{"formula": "monoclinic La4GaTe3", "sg": "P2/c", "xc": "r2SCAN+rVV10", "net magnetization [μ_B/atom]": 0.00}
{"formula": "rhombohedral Mn2Ti3O8", "sg": "R-3m", "xc": "HSE06", "net magnetization [μ_B/atom]": 0.00}
{"formula": "CaIr3B2", "sg": "P6/mmm", "xc": "r2SCAN", "net magnetization [μ_B/atom]": 0.00}
{"formula": "tetragonal AgCuHgSnTe4", "sg": "I-4", "xc": "r2SCAN+rVV10", "net magnetization [μ_B/atom]": 0.00}
{"formula": "Co5Al4Si", "sg": "P4/mmm", "xc": "r2SCAN", "remark": "the magnetic order is undecided", "net magnetization [μ_B/atom]": 0.17}
{"formula": "wadeite (K2ZrSi3O9)", "xc": "r2SCAN+rVV10", "net magnetization [μ_B/atom]": 0.00}
{"formula": "cubic FeAl12", "sg": "Im-3", "xc": "r2SCAN", "net magnetization [μ_B/atom]": 0.00}
{"formula": "tetragonal V3O6(AsO4)", "sg": "P-4", "xc": "r2SCAN+U", "net magnetization [μ_B/atom]": 0.00}
{"formula": "monoclinic ordered BeSiAs0.5P1.5", "sg": "C2", "xc": "r2SCAN+rVV10", "net magnetization [μ_B/atom]": 0.00}
{"formula": "monoclinic Cu2SiSe3", "sg": "Cc", "xc": "r2SCAN+rVV10", "net magnetization [μ_B/atom]": 0.00}
{"formula": "cubic Ba3LaAu4", "sg": "Im-3m", "xc": "r2SCAN", "net magnetization [μ_B/atom]": 0.00}
{"formula": "orthorhombic NaLa(CO3)2", "sg": "Pmc2_1", "xc": "r2SCAN+rVV10", "net magnetization [μ_B/atom]": 0.00}
{"formula": "rhombohedral NaCaCl3", "sg": "R-3", "xc": "r2SCAN+rVV10", "net magnetization [μ_B/atom]": 0.00}
{"formula": "orthorhombic Ca2NbO4", "sg": "Pbca", "xc": "r2SCANh", "net magnetization [μ_B/atom]": 0.00}
{"formula": "Gd2ZrO5", "sg": "Cmcm", "xc": "r2SCAN", "net magnetization [μ_B/atom]": 0.00}
{"formula": "Mg4ZnSe5", "sg": "R3m", "xc": "HSE06+D3", "net magnetization [μ_B/atom]": 0.00}
{"formula": "orthorhombic Ti3GeC", "sg": "Cmcm", "xc": "r2SCAN", "net magnetization [μ_B/atom]": 0.00}
{"formula": "trigonal Ba3Si6O9N4", "sg": "P3", "xc": "r2SCAN", "net magnetization [μ_B/atom]": 0.00}
{"formula": "orthorhombic Pt5ZnGa2", "sg": "Cmmm", "xc": "r2SCAN", "net magnetization [μ_B/atom]": 0.00}
{"formula": "tetragonal CaGeN", "sg": "P4/nmm", "xc": "r2SCAN+rVV10", "net magnetization [μ_B/atom]": 0.00}
{"formula": "NbCo2Pd", "sg": "R-3m", "xc": "r2SCAN", "net magnetization [μ_B/atom]": 0.00}
{"formula": "tetragonal CaLaAlO4", "sg": "I4mm", "xc": "HSE06", "net magnetization [μ_B/atom]": 0.00}
{"formula": "triclinic Li3MoO4", "sg": "P-1", "xc": "r2SCAN", "net magnetization [μ_B/atom]": 0.00}
{"formula": "Bi2CoFeO6", "sg": "Cm", "xc": "HSE06", "net magnetization [μ_B/atom]": 0.00}
{"formula": "eulytine (Bi4Si3O12)", "xc": "r2SCAN+rVV10", "net magnetization [μ_B/atom]": 0.00}
{"formula": "orthorhombic K2PtAs2", "sg": "Cmcm", "xc": "r2SCANh", "net magnetization [μ_B/atom]": 0.00}
{"formula": "rhombohedral Hf4C3", "sg": "R-3m", "xc": "r2SCAN", "net magnetization [μ_B/atom]": 0.00}
{"formula": "defect chalcopyrite HgGa2S4", "xc": "r2SCAN", "net magnetization [μ_B/atom]": 0.00}
{"formula": "CuZn2AlSe4", "sg": "Pmn21", "xc": "r2SCAN", "net magnetization [μ_B/atom]": 0.00}
{"formula": "monoclinic Sr(SCN)2", "sg": "C2/c", "xc": "r2SCAN+rVV10", "net magnetization [μ_B/atom]": 0.00}
{"formula": "tetragonal AlSbO4", "sg": "I-4", "xc": "r2SCAN", "net magnetization [μ_B/atom]": 0.00}
{"formula": "Tb3Rh7Si4", "sg": "C2/m", "xc": "r2SCAN", "remark": "4f moments left out", "net magnetization [μ_B/atom]": 0.00}